Simulation summary

PET-OMAD-S (machine-learned potential) predicts that the (101̄0) surface of ordered Sc₀.₅In₀.₅N [R3̄m] (4.7 Å thick) has a specific surface energy of 2.61 J/m².
DFT (LDA) predicts that the (110) surface of TiNiCu [I4mm] (4.3 Å film) has a specific surface energy of 2.08 J/m².
r2SCAN+D3(BJ) predicts that the (100) surface of MgZn₂Te₃ [Imm2] (10.9 Å thick) has a specific surface energy of 0.45 J/m².
DFT (r2SCAN) predicts that the (110) surface of barium yttrium niobate (Ba₂YNbO₆) [Fm3̄m] (6.0 Å thick) has a specific surface energy of 1.34 J/m².
PBE+D3(BJ) predicts that the (010) surface of AgAlSSe [Cc] (12.5 Å thick) (remark: doubtful: it includes the strain energy of another functional's geometry) has a specific surface energy of 0.58 J/m².
MACE-MPA-0 (machine-learned potential) predicts that the (010) surface of SnGe₂SeTe₂ [Cm] (8.3 Å thick) has a specific surface energy of 0.18 J/m².
DFT (PBE) gives the (001) surface of rock-salt hafnium(III) nitride [Fm3̄m] (9.1 Å thick) a specific surface energy of 1.50 J/m².
DFT (PBEsol) predicts that the (112̄0) surface of CdZnSSe [P3m1] (6.1 Å thick) has a specific surface energy of 0.39 J/m².
DFT (PBEsol) gives the (100) surface of alpha-PbO2-type germanium(IV) oxide (8.6 Å thick) a specific surface energy of 1.67 J/m².
SevenNet-l3i5 (machine-learned potential) predicts that the (001) surface of B1 baria (5.5 Å thick) has a specific surface energy of 0.24 J/m².
PET-OMat-S (machine-learned potential) predicts that the (100) surface of HfNb3N4 [Imm2] (4.5 Å film) has a specific surface energy of 2.14 J/m².
DFT (PBE) predicts that the (001) surface of cubic tantalum(IV) carbide (17.9 Å thick) has a specific surface energy of 1.49 J/m². In the lab, TaC (phase not stated) shows a mean surface energy of 1.29 J/m² (1373 K).
DFT (PBE) predicts that the (010) surface of Co₄HfZrSi₄ [C2/m] (7.5 Å thick) has a specific surface energy of 2.57 J/m².
MACE-MPA-0 (machine-learned potential) predicts that the (010) surface of Au₃Ag [C2/m] (7.2 Å thick) has a specific surface energy of 0.88 J/m².
DFT (PBEsol) predicts that the (110) surface of B2 CoFe [Pm-3m] (5.9 Å film) has a specific surface energy of 2.67 J/m².
DFT (PBEsol) gives the (010) surface of YSc₂In₂N₅ [Immm] (4.7 Å thick) a specific surface energy of 1.00 J/m².